Computed values

crystal  space group  system  method  result
Mn3Ge  Pm-3m, No. 221  point defect Pt_Ge, substitution level 1/8  PBEsol+DMFT  largest lasting moment of a d shell in the paramagnet 1.973 μB; largest instantaneous moment of a d shell 2.633 μB
Sc4TiO4Se4  C2/m, No. 12  (001) surface, 16.2 Å slab  r2SCAN  density of states within about 0.2 eV of the Fermi level 0.089 states/eV per atom
chrome carbide  Cmcm, No. 63  -  HSE06  density of states within about 0.4 eV of the Fermi level 0.454 states/eV per atom
RhAu3Cu4  C2/m, No. 12  (100) surface, 6.0 Å slab  r2SCAN  mean distance to the nearest neighbour 2.588 Å; distance between the film's outermost nuclei 4.126 Å; shortest distance between two atoms 2.557 Å